First-principles data

Calculations on EuAgSF (space group P4/nmm) with PBEsol yield a D(E) averaged from about 0.2 eV below to about 0.2 eV above EF of 2.646 states/eV per atom, a spin polarization P close to the Fermi level of 98.02 % and a maximum local spin moment of 6.676 Bohr magnetons.
Calculations on Li2PbGeS4 (space group I-42m) (+2.4% uniaxial strain along [001], other dimensions held) with PBEsol (remark: without LO-TO splitting) yield a highest optical phonon frequency at Γ of 383 cm-1.
With r2SCAN, we obtain for tetragonal Sc3LiAl2 (space group P4/mmm, no. 123) a frequency of the lowest Γ-point optical mode (negative values denote imaginary frequencies) of 110.0 cm-1.
With LDA, we obtain for trigonal SrMgAg2Si2 (space group P-3m1, no. 164) a formation energy from the elements of -0.29 eV atom⁻¹.
With PBEsol, we obtain for monoclinic Zn2Sn2AsBiSb2 (space group C2, no. 5) (remark: without LO-TO splitting) a highest optical phonon frequency at Γ of 231 cm-1.
With PBEsol, we obtain for monoclinic KRbLaYTe4 (space group P2/m, no. 10) (-0.8% (001) biaxial strain) a total energy per atom referenced to zero strain of 0.795 meV atom⁻¹ and an average in-plane stress (σxx + σyy)/2 (tensile > 0) of -0.433 GPa.
Calculations on Hg4ZnS4Se (space group R3m) with PBEsol (remark: without LO-TO splitting) yield a highest optical phonon frequency at Γ of 309 cm-1.
Calculations on cubic LuAl (space group Pm-3m, no. 221) with PET-OMAD-S (machine-learned potential) yield a G_VRH of 27.07 GPa, an E_VRH of 72.26 GPa, a C11 of 80.71 GPa, a C12 of 68.83 GPa, a C44 of 64.54 GPa and a νH of 0.335.
With PET-OMat-S (machine-learned potential), we obtain for tetragonal Ta5Fe (space group P4/mmm, no. 123) (+1.2% (100) biaxial strain) an average volume per atom of 17.1 A^3/atom.
With PBEsol, we obtain for tetragonal SrMgMnPt2 (space group I-4m2, no. 119) (remark: not the ground state) a B0 of 87 GPa.
Calculations on tetragonal Ag2AuTlTiS4 (space group P-42m, no. 111) with MACE-MPA-0 (machine-learned potential) yield an average volume per atom of 26.6 A^3/atom.
With PBEsol, we obtain for Mo2CGe (space group R3m) (on the lattice of V2CGe) a D(E) averaged from about 0.2 eV below to about 0.2 eV above EF of 0.522 states/eV per atom, a ⟨vF⟩ of 5.098 10⁵ m/s, a directionally averaged bare plasma frequency of 6.110 eV, a basal-plane Drude plasma energy ħω_p of 6.351 eV, a Drude plasma energy ħω_p along the c axis of 5.597 eV and a bulk resistivity × MFP, directional mean of 7.946 10⁻¹⁶ Ω m².
Calculations on tetragonal Ti2TaSi2 (space group P4/mbm, no. 127) with PBEsol yield a calculated energy band gap of 0.00 eV.
Calculations on TiRh7 (space group Fm-3m) (+3% biaxial strain in the (001) plane, other dimensions held) with HSE06 yield a calculated energy band gap of 0.00 eV.
With PET-OMat-S (machine-learned potential), we obtain for tetragonal ScPtAu (space group I4mm, no. 107) a B0 of 126 GPa.
Calculations on orthorhombic Ba2AuSb (space group Amm2, no. 38) with vdW-DF3-opt1 yield an average volume per atom of 35.5 A^3/atom.
Calculations on La2Sn3SiSb2 (space group Fmmm) with r2SCAN (remark: doubtful) yield a D(E) averaged from about 0.4 eV below to about 0.4 eV above EF of 0.572 states/eV per atom.
Calculations on tetragonal LaCu2Au (space group P4/mmm, no. 123) with r2SCAN yield a ρ of 9.486 g/cc, a ⟨dNN⟩ of 3.049 Å, an a of 4.312 Å, a c-axis length of 4.359 Å and a mean distance d_avg of the 12 nearest atoms from the Cu site of 3.060 Å.
Calculations on tetragonal Ti2TaZrN4 (space group I4/mmm, no. 139) with r2SCAN yield an average volume per atom of 10.5 A^3/atom.
Calculations on orthorhombic In3BSbAs3 (space group Amm2, no. 38) with optPBE-vdW yield a frequency of the lowest Γ-point optical mode (negative values denote imaginary frequencies) of 36.05 cm-1.
With PET-OMat-S (machine-learned potential), we obtain for monoclinic La4GaPS2 (space group P2/m, no. 10) (remark: without LO-TO splitting) a highest optical phonon frequency at Γ of 251 cm-1.
Calculations on cubic HfRu2In (space group Fm-3m, no. 225) with r2SCAN yield a total EPC strength λ of 0.449 and an electron mean free path (EMFP) at room temperature of 4.153 nm.
Calculations on tetragonal YSc2InN4 (space group I4/mmm, no. 139) (uniaxial [110] strain of -1%) with r2SCAN yield a total energy per atom referenced to zero strain of 1.362 meV atom⁻¹ and a uniaxial stress (+ tensile, − compressive) of -3.219 GPa.
With r2SCAN, we obtain for monoclinic ordered SnS0.4Se0.2Te0.4 (space group C2/m, no. 12) an average volume per atom of 28.1 A^3/atom.
With r2SCAN, we obtain for tetragonal VNi2Ga (space group P4/mmm, no. 123) a D(E) averaged from about 0.2 eV below to about 0.2 eV above EF of 0.917 states/eV per atom, a ⟨vF⟩ of 3.203 10⁵ m/s, a directionally averaged bare plasma frequency of 5.525 eV, a basal-plane Drude plasma energy ħω_p of 5.427 eV, a Drude plasma energy ħω_p along the c axis of 5.715 eV and a bulk resistivity × MFP, directional mean of 6.916 10⁻¹⁶ Ω m².
Calculations on orthorhombic LaCuIn3 (space group Fmm2, no. 42) with PBEsol yield a calculated energy band gap of 0.00 eV.
With TM, we obtain for rhombohedral Ca2PdAl3 (space group R-3m, no. 166) a D(E) averaged from about 0.2 eV below to about 0.2 eV above EF of 0.491 states/eV per atom.
Calculations on monoclinic N2S3O2 (space group C2/c, no. 15) with rVV10 yield a c-axis length of 6.659 Å, a ρ of 2.190 g/cc, a ⟨dNN⟩ of 1.536 Å and a β (conventional cell) of 98.58 deg.
With PBEsol, we obtain for cubic ordered Mg0.25Zn0.75O (space group P-43m, no. 215) a frequency of the lowest Γ-point optical mode (negative values denote imaginary frequencies) of 127.2 cm-1, an average lattice thermal conductivity at room temperature of 33.30 W/(m K) and a mean phonon thermal conductivity κph at room temperature, excluding phonon-isotope scattering of 36.27 W/(m K).
Calculations on monoclinic ordered Ta1.5Nb0.5GaB (space group Cm, no. 8) with PBEsol yield an average volume per atom of 14.7 A^3/atom.
Calculations on orthorhombic CaS3 (space group Aea2, no. 41) with GLLB-SC yield a hole effective mass mh* harmonically averaged over directions of 0.802 m_0.
Calculations on tetragonal BeTe (space group P42/mnm, no. 136) (at a pressure of 4 GPa) with HSE06 yield a calculated energy band gap of 2.39 eV. In experiments on BeTe (F-43m) at ambient pressure, the band gap is 2.8 eV.